{"compound": "α-cristobalite SiO2(101) with a single-silanol density of 4.9 nm⁻²", "system": "reaction O-Zr(NMe2)3* + N2H4 → O-Zr(NMe2)2(NHNH2)* + HNMe2 (co-reactant's ligand exchange; following O-H* + Zr(NMe2)4 → O-Zr(NMe2)3* + HNMe2; the grafted Zr is bonded to one O and one OH of the surface), 1.63 nm² supercell", "method": "RPBE//r2SCAN+rVV10", "remark": "r2SCAN+rVV10 missed its lab check on barriers; a barrierless path may exist; other bonds change too; the starting surface has a lower form", "reverse activation energy relative to the adsorbed products [eV]": 1.09}